gas-phase reaction InMe2(OiPr) + NH3 → InMe2(NH2) + iPrOH by r2SCAN-D4//PBE0-D3(BJ) (remark: not checked against measurements; the saddle lies below the separated products; the reactants first form a complex; the barrier from the reactants' complex may be much higher) → one-step enthalpic barrier at 298 K, measured from the isolated reactants -41.3 kJ/mol
gas-phase reaction Nb(NMe2)5 + H2O → Nb(NMe2)4(OH) + HNMe2 by r2SCAN-D4//PBE0-D3(BJ) (remark: not checked against measurements; the reactants first form a complex; the barrier from the reactants' complex may be much higher) → one-step enthalpic barrier at 298 K, measured from the isolated reactants -15.5 kJ/mol
gas-phase oxidative-addition pathway from MoBr$_{4}$ + NH$_{3}$ to MoH(NH$_{2}$)Br$_{4}$ by PW6B95-D3(BJ)//ωB97X-D3(BJ) (remark: the same calculation in ωB97M-V missed its lab check on activation energies) → H(TS) − H(separated reactants) at 298 K on the singlet (S = 0) surface 159.3 kJ/mol
the gas-phase protolysis MoF6 + CH3CH(CH3)OH → Mo(CH3CH(CH3)O)F5 + HF by PBE0-D3(BJ)//ωB97X-D3(BJ) (remark: the same calculation in ωB97M-V missed its lab check on activation energies) → H(TS) − H(separated reactants) at 298 K on the singlet (S = 0) surface 35.9 kJ/mol
GeCl$_{4}$ + CH$_{3}$ → GeCl$_{3}$ + CH$_{3}$Cl (abstraction, gas phase) by r2SCAN-D4//ωB97X-D3(BJ) (remark: the same calculation in ωB97M-V missed its lab check on activation energies) → activation enthalpy at 298 K relative to the separated reactants on the doublet surface 51.0 kJ/mol
the gas-phase reaction GeMe3(NHtBu) → GeMe3(NH2) + Me2C=CH2 by ωB97M(2)//PBE0-D3(BJ) (remark: not checked against measurements) → Δ‡H at 298 K (one step) 278.2 kJ/mol
WCl$_{5}$ + CH$_{3}$ → WCl$_{4}$ + CH$_{3}$Cl (abstraction, gas phase) by PW6B95-D3(BJ)//ωB97X-D3(BJ) (remark: the same calculation in ωB97M-V missed its lab check on activation energies; strong spin-orbit coupling is left out) → enthalpy of activation at 298 K (triplet pathway, from separated reactants) -3.0 kJ/mol
gas-phase protolysis Ir(MeCp)(chd) + HI → Ir(chd)I + MeCpH, MeCpH: 1-methylcyclopentadiene, chd: 1,3-cyclohexadiene by ωB97M-V//ωB97X-D3(BJ) (remark: this method missed its lab check on activation energies; the saddle lies below the separated products) → H(TS) − H(separated reactants) at 298 K on the singlet (S = 0) surface 83.3 kJ/mol
the gas-phase abstraction InCl3 + CH3 → InCl2 + CH3Cl by PBE0-D3(BJ)//ωB97X-D3(BJ) (remark: the same calculation in ωB97M-V missed its lab check on activation energies) → activation enthalpy at 298 K relative to the separated reactants on the doublet surface 37.0 kJ/mol
gas-phase reaction GeH3(NHMe) → GeH4 + HN=CH2 by ωB97M-V//PBE0-D3(BJ) (remark: not checked against measurements) → Δ‡H at 298 K (one step) 343.9 kJ/mol, G$_{TS}$ − G$_{reactants}$ at 298 K and 1 bar, single step 347 kJ/mol, G$_{TS}$ − G$_{reactants}$ at 500 K and 1 bar, single step 348 kJ/mol, G$_{TS}$ − G$_{reactants}$ at 700 K and 1 bar, single step 349 kJ/mol
the gas-phase reaction Al(iPr-amd)I2 → AlHI2 + CH3CH(CH3)NC(CH3)NC(CH3)CH3, iPr-amd: N,N'-diisopropylacetamidinate by r2SCAN-D4//PBE0-D3(BJ) (remark: the same calculation in ωB97M-V missed its lab check on main-group barriers; the saddle lies below the separated products; a bond opens before this saddle, over an unknown barrier) → one-step enthalpy of activation, 298 K 172.1 kJ/mol
gas-phase addition pathway from VOCl$_{3}$ + H$_{2}$O to V(OH)$_{2}$Cl$_{3}$ by PBE0-D3(BJ)//ωB97X-D3(BJ) (remark: not checked against measurements) → H(TS) − H(separated reactants) at 298 K on the singlet (S = 0) surface 123.8 kJ/mol
the gas-phase reaction GeH3(NHMe) → GeH2 + MeNH2 by r2SCAN-D4//PBE0-D3(BJ) (remark: not checked against measurements) → Δ‡H at 298 K (one step) 207.3 kJ/mol
the gas-phase abstraction IrH(CO)4 + H → Ir(CO)4 + H2 by CCSD(T)//ωB97X-D3(BJ) (remark: the same calculation in ωB97M-V missed its lab check on activation energies; strong spin-orbit coupling is left out; its basis overbinds saddles with such heavy atoms, so the barrier is probably too low) → activation enthalpy at 298 K relative to the separated reactants on the doublet surface 0.6 kJ/mol
gas-phase silylation Ni(CH2CHCH2)Cp + SiH4 → Ni(SiH3)Cp + CH3CHCH2 by PW6B95-D3(BJ)//ωB97X-D3(BJ) (remark: not checked against measurements) → enthalpy of activation at 298 K (triplet pathway, from separated reactants) 108.5 kJ/mol
the gas-phase reaction SeH(OSiMe3) → Se + SiMe3(OH) by ωB97M-V//PBE0-D3(BJ) (remark: not checked against measurements; the products need a change of spin) → Δ‡H at 298 K (one step) 172.2 kJ/mol, G$_{TS}$ − G$_{reactants}$ at 298 K and 1 bar, single step 173 kJ/mol, G$_{TS}$ − G$_{reactants}$ at 500 K and 1 bar, single step 174 kJ/mol, G$_{TS}$ − G$_{reactants}$ at 700 K and 1 bar, single step 176 kJ/mol